PBEsol on HSE06 geometries run on 4H-carborundum, carbon-titanium pair (Cᵢ–Ti_Si), 4H polytype, charge +1, spin 1/2, on the quasi-cubic site of Si, about Cs symmetry, nucleus: C with 3 Si at 1.84 to 1.86 Å and 1 Ti at 2.02 Å, 2.89 Å from the atom with the most spin (remark: this charge is never the stable one) finished: isotropic HFCC for ¹³C = 4.40 MHz, ¹³C anisotropic hyperfine parameter b (A∥ = a + 2b) = 5.86 MHz, spin density integrated over the atom's Voronoi cell = 0.059 electrons